First-principles data

[HSE06 on r2SCAN geometries] InGaZnO4 quenched into the amorphous state at 270 K ps⁻¹, Ga atom (bonded to 4 O; 2.54 Å from the defect) at interstitial H (charge -1; as H on metal; nearest metals Zn at 1.7 Å, In at 1.8 Å, Ga at 2.5 Å, Zn at 3.3 Å and Zn at 3.3 Å) (remark: such values missed their lab check; a learned potential made the glass; usually not the lowest form at this charge): quadrupole coupling C_Q of ⁷¹Ga = -17.3 MHz
[ωB97M-V//r2SCAN+rVV10] hydroxylated (101) surface of α-cristobalite SiO2, 4.9 OH nm⁻², all single silanols, reaction O-Hf(NEtMe)3* + N2H4 → O-Hf(NEtMe)2(NHNH2)* + HNEtMe (co-reactant's ligand exchange; following O-H* + Hf(NEtMe)4 → O-Hf(NEtMe)3* + HNEtMe; the grafted Hf is bonded to one O and one OH of the surface), 1.63 nm² cell (remark: not checked against measurements; other bonds change too): reaction energy (from the separated reactants to the separated products) = -1.32 eV, reaction energy (from the separated reactants to the adsorbed products, before desorption) = -1.27 eV